Calculated properties

the reactant complex of the gas-phase protolysis W(NH2)3F3 + NH3 → W(NH2)4F2 + HF, singlet | PBE0-D3(BJ)//ωB97X-D3(BJ) (remark: not checked against measurements) | enthalpy at 298 K with respect to the infinitely separated reactants -23.1 kJ/mol
ZnEt2 adsorbed on fluorinated α-Al2O3(0001), with 5.1 terminal F and 5.1 bridging F per nm², coverage 0.73 per nm², reacted: split into ZnC2H5 (on F) and C2H5 (on Al), 1 Zn-C bond opened | rev-vdW-DF2//r²SCAN+rVV10 (remark: not checked against measurements; other products may be lower) | energy change on reactive adsorption of the gas-phase molecule (negative if exothermic) -1.15 eV